Formula & Space group & Case & Theory & Remark & Highest phonon wavenumber at q = 0 (without LO–TO splitting) [cm-1] \\
\hline
monoclinic ZrSSe & P21/m, #11 & (100) plane strained biaxially by +0.75% & HSE06+D3 & without LO-TO splitting & 316 \\
tetragonal MoCr7 & I4/mmm, #139 & (001) in-plane biaxial strain of +2%, no out-of-plane cell relaxation & MACE-MPA-0 (machine-learned potential) & without LO-TO splitting & 294 \\
tetragonal MgZrPd2 & P4/mmm, #123 & - & PBEsol & without LO-TO splitting & 266 \\
Al5P3Se3 & Pmm2 & - & PET-MAD-S 1.6 (machine-learned potential) & without LO-TO splitting & 462 \\
tetragonal Pt4NbW3 & I4/mmm, #139 & - & PET-MAD-S 1.6 (machine-learned potential) & without LO-TO splitting & 210 \\
BeMg3Se2Te2 & Pmm2 & - & PBEsol & without LO-TO splitting & 453 \\
rhombohedral NiPbF6 & R-3, #148 & - & PET-OMat-S (machine-learned potential) & without LO-TO splitting & 513 \\
Ca2MgTe3 & P-3m1 & - & vdW-DF3-opt2 & without LO-TO splitting & 242 \\
cubic CsPN2 & Fd-3m, #227 & - & PBEsol & without LO-TO splitting & 1186 \\
rhombohedral In4AlN5 & R3m, #160 & uniaxially strained by -4.5% along [1-100], zero transverse strain & PET-OMat-S (machine-learned potential) & without LO-TO splitting & 751 \\
cubic potassium hexafluoroplatinate(IV) (K2PtF6) & Fm-3m, #225 & - & PBEsol & without LO-TO splitting & 578 \\
orthorhombic MgHg4STe4 & Imm2, #44 & uniaxial strain ∥ [001]: -3% & r²SCAN & without LO-TO splitting & 310 \\